Simulation summary

Compound, Space group, Case, Method, Remark, Result, experiment
MgCdSTe, P3m1, "Cu substituting for Mg, under +1% of biaxial strain in the (0001) plane (on the ordered crystal's own axes), 1 in 9", MS2, -, largest spin moment on one atom 0.282 μB, -
Ti2CSi, "Pmc21, No. 26", "(010) slab, 4.7-Å-thick slab", PET-OMat-S (machine-learned potential), -, surface energy 1.9 J/m², -
CaCl2, "P-3m1, No. 164", -, PET-MAD-S 1.6+D3(BJ) (machine-learned potential), -, bulk modulus 18 GPa, -
AlLiSi, "P4/nmm, No. 129", "(001) slab, 6.6-Å-thick slab", PBEsol, -, work function 3.2 eV, -
AlScO3, "R32, No. 155", "point defect Ga_Al, 1 of 8 replaced", PBE0, -, theoretical widest gap near the Fermi level 7.002 eV; theoretical gap between filled and empty levels 7.002 eV, -
CuBe3O4, "Amm2, No. 38", "point defect Cl_O (next to 4 Be), 1 of 16 replaced", PBE+D4, doubtful, density of states within about 0.4 eV of the Fermi level 0.225 states/eV per atom; spin polarisation near the Fermi level -52.48 %, -
L12 FePd3, "Pm-3m, No. 221", "neutral point defect Pd_Fe, 32-atom supercell, Fe-rich conditions", PBEsol, -, formation energy 0.2 eV, -
RuAg, "P-6m2, No. 187", -, RPBE, -, density of states within about 0.2 eV of the Fermi level 1.383 states/eV per atom; mean Fermi velocity 3.459 10⁵ m/s, -
GaPd2Sb, "Pmn21, No. 31", "(100) slab, 3.7-Å-thick slab", r2SCAN, -, theoretical band gap 0.0 eV, -
BaSrTiNbO6, Pmmm, -, r2SCAN, -, density of states within about 0.4 eV of the Fermi level 0.223 states/eV per atom, -
NiCoFe, "C2/m, No. 12", "(100) slab, 11.9-Å-thick slab", LDA, doubtful, magnetic moment 1.2 μB per atom, -
ReMoS4, "Pmma, No. 51", "two-dimensional crystal, 2 ML", optB88-vdW, -, density of states within about 0.2 eV of the Fermi level 0.565 states/eV per atom, -
Ge2Bi2Te5, Cm, -, PBEsol, -, lattice constant a 13.55 Å; lattice constant b 6.097 Å; lattice constant c 9.565 Å; density 7.077 g/cm³; mean distance to the nearest neighbour 2.873 Å; β of the conventional cell 134.5 °, "Ge2Bi2Te5 (trigonal, P-3m1): density 7.244 g/cm³ (from X-ray cell)"
ZnCdMgO3, "P3m1, No. 156", "point defect Li_Zn, 1 of 4 replaced", PBE, -, net spin moment of the cell 1 μB; largest spin moment on one atom 0.122 μB, -
rock-salt NiH, -, "(001) slab, 5.6-Å-thick slab", BLYP, doubtful, density of states within about 0.2 eV of the Fermi level 0.650 states/eV per atom, -
RuLaSr2O6, "R-3, No. 148", -, LDA, -, magnetic moment 0.3 μB per atom, -
YNbO4, P2/c, "(001) surface, 5.3 Å film", PBEsol, -, ionization energy 7.3 eV, -
VTiO4, "Cmmm, No. 65", "neutral antisite vanadium on the Ti sublattice, cell size N_atoms = 24", PBEsol, -, net spin moment of the cell 4.999 μB; largest spin moment on one atom 0.997 μB, -
ZrHf2CN2, "P-3m1, No. 164", "(10-10) slab, 11.3-Å-thick slab", PBEsol, doubtful: it includes the strain energy of another functional's geometry, surface energy 3.1 J/m², -
Mo6W, "C2/m, No. 12", -, WC, -, theoretical band gap 0.0 eV, -
Cs4Sn3PbI12, Pm, -, PBE, -, volume 48 Å³ per atom, -
face-centered cubic Pt, -, "(001) slab, 3.9-Å-thick slab", PBE, doubtful: it includes the strain energy of another functional's geometry, surface energy 1.9 J/m², Pt (Fm-3m): mean surface energy 2.28 J/m² (polycrystal)
β-HgS, "F-43m, No. 216", "(110) slab, 4.2-Å-thick slab", PBEsol, -, mean distance to the nearest neighbour 2.464 Å; distance between the film's outermost nuclei 2.456 Å; shortest distance between two atoms 2.464 Å, -
W2SSe3, "P21/m, No. 11", "two-dimensional crystal, layer number N = 1", PBE+D3(BJ), doubtful, ionization energy 5.0 eV, -